At the PBEsol level, Ir substituting for Mg in wurtzite MgSe (P63mc) (4.17% Ir) shows a calculated largest spacing between adjacent energy levels near the Fermi level of 0.706 eV and a calculated HOMO-LUMO energy gap ΔEHL of 0.706 eV. In the lab, undoped MgSe (zinc blende, F-43m) shows a band gap of 4.05 eV (300 K).
According to PBEsol+DMFT, rhodium aluminum germanide (RhAl6Ge2) (P-62m, #189) has a long-time d-shell moment in the paramagnet (maximum over sites) of 0.042 μB, a max. d-shell μ_inst of 1.099 μB and a mass enhancement m*/m of 1.005.
At the HSE06 level, intermetallic RhPd5(110) (P4/mmm, #123) (3.9 Å film) (remark: doubtful: it includes the strain energy of another functional's geometry) shows an E_surf of 1.7 J m⁻².
According to r2SCAN+rVV10, Pt on the Au site (site 1 of 3) in scandium gold oxide (ScAu3O6) (P-1, #2) (1 in 9) has a total spin magnetic moment of the cell of 1 μB and a largest on-site spin moment of 0.405 μB.
At the PET-MAD-S 1.6 (machine-learned potential) level, hafnium zirconium indium nitride (HfZr3In4N8) (I4mm, #107) shows a Hill-averaged shear modulus GH of 121.3 GPa, a Young's modulus (Voigt–Reuss–Hill average) of 301.9 GPa, a maximum zone-centre phonon frequency ω_max of the modelled cell of 504.6 cm⁻¹, an energy of mixing ΔE_mix (reference states: HfInN2 and ZrInN2, both in space group P4/nmm) of -1.888 meV/atom, a Poisson's ratio (Voigt–Reuss–Hill average) of 0.244 and a longitudinal wave speed cL in a polycrystal of 6.470 km/s.
At the HSE06 level, intermetallic Ti2Ru(110) (Cmcm, #63) (8.9 Å film) shows an average DOS within approximately ±0.2 eV of the Fermi level of 0.618 states/eV per atom.
At the PBEsol+DMFT level, intermetallic Co2Ag2Cu3(100) (C2/m, #12) (8.5 Å film) shows a long-time d-shell moment in the paramagnet (maximum over sites) of 1.876 μB and a max. d-shell μ_inst of 1.949 μB.
According to optB88-vdW, barium gallium telluride (Ba2GaTe4) (P21/m, #11) (remark: doubtful) has an average DOS within approximately ±0.4 eV of the Fermi level of 0.054 states/eV per atom.
At the PBEsol level, the (11-20) surface of Ru2IrCo (P-6m2) (6.7 Å film) shows a magnetic moment of 0.4 μB/atom.
At the r2SCAN level, WMoSi2C4(11-20) (P3m1, #156) (6.2 Å film) shows an E_surf of 2.1 J m⁻².
At the TASK level, the (010) surface plane of magnesium cadmium telluride (Mg2CdTe3) (Cc, #9) (20.5 Å film) shows an electron affinity (EA) of 2.6 eV.
At the HSE06 level, Sb on the Ge site (6-fold site) in europium cobalt germanide (EuCoGe3) (I4mm, #107) (1 in 15) (remark: doubtful: it includes the strain energy of another functional's geometry) shows a substitution energy E_sub of 0.0 eV.
At the LDA level, intermetallic Ta2Ni5(110) (Ibam, #72) (11.0 Å film) shows an average DOS within approximately ±0.2 eV of the Fermi level of 0.744 states/eV per atom.
According to HISS, Sc2AsTe (R-3m, #166) has an average DOS within approximately ±0.4 eV of the Fermi level of 0.354 states/eV per atom.
According to PET-MAD-S 1.6 (machine-learned potential), Ra2AuO3 (Immm) (remark: without LO-TO splitting) has a highest-frequency Γ mode without LO–TO splitting of 451 cm⁻¹.
At the PBEsol level, intermetallic Mn4CoAl5(110) (P4/mmm, #123) (5.8 Å film) shows an average DOS within approximately ±0.2 eV of the Fermi level of 0.874 states/eV per atom, an electron spin polarization in an energy window around EF of -17.29 % and a largest on-site spin moment of 2.951 μB.